Calculated properties

r2SCAN+rVV10 gives amorphous Si–Al–Sr–O (26 at.% Si, 5.3 at.% Al, 4.3 at.% Sr and 64.3 at.% O) (remark: a learned potential made the glass) an electronic dielectric constant of 2.37 and a static dielectric constant of 5.77. r2SCAN+rVV10 gives amorphous In–Al–O (26.8 at.% In, 13.2 at.% Al and 60 at.% O) (remark: a learned potential made the glass) an electronic dielectric constant of 3.91 and a static dielectric constant of 14.1. r2SCAN+rVV10 gives amorphous Si–Na–Li–O (22.2 at.% Si, 15.6 at.% Na, 6.7 at.% Li and 55.6 at.% O) (remark: a learned potential made the glass) an electronic dielectric constant of 2.25 and a static dielectric constant of 6.36. r2SCAN+rVV10 predicts that amorphous Zn–Ga–Al–O (24.2 at.% Zn, 13 at.% Ga, 7.6 at.% Al and 55.2 at.% O) (remark: a learned potential made the glass) has an electronic dielectric constant of 3.62 and a static dielectric constant of 11.5. r2SCAN+rVV10 gives amorphous Al62Hf38 oxide (remark: a learned potential made the glass) an electronic dielectric constant of 3.46 and a static dielectric constant of 13.0. r2SCAN+rVV10 predicts that amorphous Al–Ca–O–N (33.8 at.% Al, 8.5 at.% Ca, 54.8 at.% O and 2.9 at.% N) (remark: a learned potential made the glass) has an electronic dielectric constant of 2.89 and a static dielectric constant of 10.1. r2SCAN+rVV10 gives amorphous Si–La–Ti–Al–O (17.6 at.% Si, 7.4 at.% La, 6.7 at.% Ti, 3.5 at.% Al and 64.9 at.% O) (remark: a learned potential made the glass) an electronic dielectric constant of 3.12 and a static dielectric constant of 11.3. r2SCAN+rVV10 gives amorphous Sn–Mg–Ga–O (27.2 at.% Sn, 6.5 at.% Mg, 2.2 at.% Ga and 64.2 at.% O) (remark: a learned potential made the glass) an electronic dielectric constant of 4.05 and a static dielectric constant of 13.7. r2SCAN+rVV10 gives amorphous SiCN:H (45 at.% Si, 22 at.% C, 11 at.% N and 22 at.% H, density 2.372 g/cm³) (remark: a learned potential made the glass) an electronic dielectric constant of 6.49 and a static dielectric constant of 9.89. r2SCAN+rVV10 gives amorphous Ge29Ga14Se40Te17 (remark: a learned potential made the glass) an electronic dielectric constant of 10.0 and a static dielectric constant of 18.7. r2SCAN+rVV10 gives amorphous Ti–Ta–Al–O (17 at.% Ti, 11.5 at.% Ta, 3.5 at.% Al and 68 at.% O) (remark: a learned potential made the glass) an electronic dielectric constant of 4.57 and a static dielectric constant of 20.4. r2SCAN+rVV10 gives amorphous Al50Si50 oxynitride with 19% N (remark: a learned potential made the glass) an electronic dielectric constant of 2.83 and a static dielectric constant of 6.98. r2SCAN+rVV10 gives amorphous GeSbS (atomic ratio Ge:Sb:S = 30:21:49) (remark: a learned potential made the glass) an electronic dielectric constant of 10.2 and a static dielectric constant of 22.8. r2SCAN+rVV10 predicts that amorphous Hf50Si23Lu14Al13 oxide (remark: a learned potential made the glass) has an electronic dielectric constant of 3.58 and a static dielectric constant of 13.5. r2SCAN+rVV10 gives amorphous Zn–Ge–W–O (18.5 at.% Zn, 11.1 at.% Ge, 7.4 at.% W and 63 at.% O) (remark: a learned potential made the glass) an electronic dielectric constant of 3.61 and a static dielectric constant of 11.8. r2SCAN+rVV10 predicts that amorphous Zr–Si–O–N (23.9 at.% Zr, 11.8 at.% Si, 50.2 at.% O and 14.1 at.% N) (remark: a learned potential made the glass) has an electronic dielectric constant of 4.43 and a static dielectric constant of 16.8.